First-principles data

1. Sn3N4 in P31c, C substituting for N (site 2 of 4), 1 in 16: PBE0 (remark: doubtful) calculated occupied-unoccupied gap 2.159 eV, total spin moment m$_s$ of the cell 0.999 μB, highest spin moment of any atom 0.417 μB
2. Hg3STe2 in P3m1: hybrid DFT (HSE06) calculated occupied-unoccupied gap 0.000 eV
3. skutterudite iridium triantimonide, sulfur dopant on an antimony site (S$_\text{Sb}$), substituted fraction x = 1/24: AM05 calculated occupied-unoccupied gap 0.000 eV
4. InGa$_2$As$_3$ in Cm, monoclinic, neutral gallium antisite on the indium site (Ga$_\text{In}$), calculated in a cell of 30 atoms: DFT (LDA) calculated occupied-unoccupied gap 0.067 eV
5. Sn$_3$S$_2$Se$_3$Te, 2D sheet: DFT-PBE calculated occupied-unoccupied gap 0.065 eV
6. Hf$_3$ZrS$_5$Se$_3$ in Pm, monoclinic, neutral sulfur monovacancy (V$_\text{S}$) (site 2 of 5), calculated in a cell of 24 atoms: DFT (LDA) (remark: doubtful: the moment doesn't fit the electron count, so bands are partly filled on this k-mesh) calculated occupied-unoccupied gap 0.000 eV
7. ZrSnS2Se2, neutral Se vacancy in a sheet, 36-atom cell: DFT-PBE calculated occupied-unoccupied gap 0.000 eV
8. TaNbO$_5$ in Pm, monoclinic, ruthenium dopant on a tantalum site (Ru$_\text{Ta}$), ε$_{biaxial}$ = +2.4%, strain plane (001) in the ordered-cell basis, doping level 1/4: DFT-PBE calculated occupied-unoccupied gap 0.000 eV